Computed values

r²SCAN run on Sc5Rh2In4 (Pbam), neutral In vacancy, site 4h at 0.2 0.57 0.5, In-rich (remark: ends as Rh on In's site beside a vacancy of Rh) finished: net moment change = 0.0 μB
r²SCAN run on Y4NiSb (P21/m), 121Sb Mössbauer spectrum finished: antimony nuclear quadrupole coupling e²Qq = 4.41 mm/s, antimony electric field gradient (Vzz) = -10.1 ×10²¹ V/m², η of the EFG at Sb = 0.04
r2SCAN+SOC run on Co3CuGa4 (No. 123) finished: MAE/V = -0.047 MJ/m³, E_MAE = -0.0094 meV per magnetic atom
r²SCAN run on BIr2PdSc (No. 123) finished: magnitude of the Ir quadrupole coupling constant = 362 MHz, Ir NQR frequency ν_NQR (highest line) = 207 MHz, palladium electric field gradient (Vzz) = -2.06 ×10²¹ V/m², magnitude of the Pd quadrupole coupling constant = 32.9 MHz, Pd NQR frequency ν_NQR (highest line) = 9.87 MHz
r2SCAN+rVV10 run on CuIn2PSe2 (No. 119) finished: √⟨u_c²⟩ of Cu at 298 K = 0.153 Å, r.m.s. amplitude of thermal vibration of Cu transverse to the c-axis at T = 298 K = 0.136 Å, √⟨u_c²⟩ of In at 298 K = 0.115 Å, r.m.s. amplitude of thermal vibration of In transverse to the c-axis at T = 298 K = 0.112 Å, √⟨u_c²⟩ of P at 298 K = 0.109 Å, r.m.s. amplitude of thermal vibration of P transverse to the c-axis at T = 298 K = 0.107 Å
r²SCAN run on IrSbTe (P213) finished: iridium electric field gradient (Vzz) = -9.13 ×10²¹ V/m², η of the EFG at Ir = 0.00, magnitude of the Ir quadrupole coupling constant = 180 MHz, Ir NQR frequency ν_NQR (highest line) = 90.1 MHz
r²SCAN run on AuCa2Pd3Sb4 (No. 115), recoil-free γ-ray resonance absorption by gold-197 finished: Au quadrupole splitting = -0.40 mm/s, gold electric field gradient (Vzz) = -3.73 ×10²¹ V/m², η of the EFG at Au = 0.00
r2SCAN with HSE06 band edges run on HfNb3O6 (No. 148), Cl(O) defect, site 18f at 0.02 0.2 0.67, in the growth that favours it most finished: formation energy at the VBM for charge state +1 = 0.53 eV
r2SCAN+SOC run on TaV2Fe3 (P4/mmm) finished: m_orb(Ta) for M ∥ a = 0.005 μB
r²SCAN run on Ag2Au3Pt2 (No. 12) finished: platinum electric field gradient (Vzz) = -1.72 ×10²¹ V/m², η of the EFG at Pt = 0.36
r2SCAN+SOC run on Mn2Pd8S (No. 123) finished: orbital moment of Mn for c-axis magnetisation = 0.014 μB, m_orb(Mn) for M ∥ a = 0.013 μB
r²SCAN run on Fe4Pt (No. 87) finished: width of the photon-energy range with hyperbolic dispersion = 0.00 eV
r²SCAN run on Ga3IrSr2 (No. 194) finished: magnitude of the Ir quadrupole coupling constant = 169 MHz, Ir NQR frequency ν_NQR (highest line) = 84.6 MHz
r2SCAN with HSE06 band edges run on tetragonal zircon BiO4V, Sn(Bi) defect, in the growth that favours it most finished: formation energy at the VBM for charge state +1 = -0.82 eV
r2SCAN+SOC run on Fe8Mg3Zr (No. 160) finished: orbital moment of Zr for c-axis magnetisation = -0.025 μB, m_orb(Zr) for M ∥ a = -0.026 μB
r²SCAN run on AuCo2Ti (No. 123), recoil-free γ-ray resonance absorption by gold-197 finished: Au quadrupole splitting = -0.04 mm/s, gold electric field gradient (Vzz) = -0.41 ×10²¹ V/m², η of the EFG at Au = 0.00
r2SCAN+SOC run on NiPt3 (No. 62) finished: orbital moment of Ni for c-axis magnetisation = 0.019 μB, m_orb(Ni) for M ∥ a = 0.023 μB
r2SCAN+SOC run on Bi2Te3 (No. 12), hole carriers (remark: The undoped crystal's own electrons and holes change the coefficient by 10 μV/K or more up to 10¹⁹ per cm³ at 300 K, up to 10²⁰ at 600 K and up to 10²⁰ at 900 K, and the second set's often at heavier doping and lower temperature too. Those values, of which some even have their sign reversed, hang on the gap, and on giving electrons and holes the same relaxation time. r2SCAN usually makes a gap too narrow. HSE06 gives these bands a gap of 0.13 eV) finished: Seebeck coefficient α for a doping density of 1e+19/cm³ at 600 K = 3 μV K⁻¹
r²SCAN run on AgAu2CaZn4 (No. 166), recoil-free γ-ray resonance absorption by gold-197 finished: Au quadrupole splitting = 0.93 mm/s, gold electric field gradient (Vzz) = 8.73 ×10²¹ V/m², η of the EFG at Au = 0.00
r2SCAN+SOC run on Ni2Pd8Zn (No. 12) finished: MAE/V = 0.35 MJ/m³, E_MAE = 0.17 meV per magnetic atom, magnetic anisotropy field HK = 3.1 T, hardness parameter κ = 2.31, theoretical limit of the magnetic energy product (BH)_max = 17 kJ/m³
r2SCAN+rVV10 run on Cl12IrRb4Sb (No. 123) finished: degree of transport spin polarisation = -34 %
r²SCAN run on Sr8CuAu2 (C2/m) finished: gold electric field gradient (Vzz) = -10.3 ×10²¹ V/m², η of the EFG at Au = 0.25
r2SCAN+SOC run on CuSbSrTe3 (No. 11), conduction electrons (remark: The undoped crystal's own electrons and holes change the coefficient by 10 μV/K or more up to 10¹⁸ per cm³ at 600 K and up to 10¹⁹ at 900 K, and the second set's often at heavier doping and lower temperature too. Those values hang on the gap, and on giving electrons and holes the same relaxation time. r2SCAN usually makes a gap too narrow. HSE06 gives these bands a gap of 0.89 eV) finished: Seebeck coefficient α for a doping density of 1e+21/cm³ at 300 K = -30 μV K⁻¹
r2SCAN+rVV10 run on Tl2OsCl4F2 (C2/m), 189Os Mössbauer spectrum finished: osmium nuclear quadrupole coupling e²Qq = 15.99 mm/s, osmium electric field gradient (Vzz) = 22.4 ×10²¹ V/m², η of the EFG at Os = 0.02
r2SCAN+SOC run on Ti3Fe2Zn3 (P-62m) finished: MAE/V = -0.90 MJ/m³, E_MAE = -0.33 meV per magnetic atom
r²SCAN run on FePtRhTa (No. 47) finished: platinum electric field gradient (Vzz) = 5.90 ×10²¹ V/m², η of the EFG at Pt = 0.19
r²SCAN run on AuCuSb2 (No. 38), recoil-free γ-ray resonance absorption by gold-197 finished: Au quadrupole splitting = 1.68 mm/s, gold electric field gradient (Vzz) = 15.8 ×10²¹ V/m², η of the EFG at Au = 0.01
r²SCAN run on Ca2NiIr2 (Immm), 193Ir Mössbauer spectrum finished: Ir quadrupole splitting = -1.99 mm/s, iridium electric field gradient (Vzz) = -12.9 ×10²¹ V/m², η of the EFG at Ir = 0.15
r2SCAN with HSE06 band edges run on rutile F2Mg, Cl(F) defect finished: ε(+3/+2) − Ev = 0.03 eV
r2SCAN+rVV10 and r2SCAN run on Ca2MgAs2 (Cmc21) finished: h⁺ polaron eff. mass = 0.96 m0
GW (G0W0 from HSE06) run on Ag2AsCuSe4 (No. 82) finished: calculated E_gap = 0.62 eV
r2SCAN+rVV10 run on CuHgInTe3 (No. 8) finished: RMS atomic displacement (In, a axis, 298 K) = 0.132 Å, rms displacement u_rms of In along [010] at T = 298 K = 0.134 Å, √⟨u_c²⟩ of In at 298 K = 0.134 Å, RMS atomic displacement (Te, a axis, 298 K) = 0.123 Å, rms displacement u_rms of Te along [010] at T = 298 K = 0.129 Å, √⟨u_c²⟩ of Te at 298 K = 0.127 Å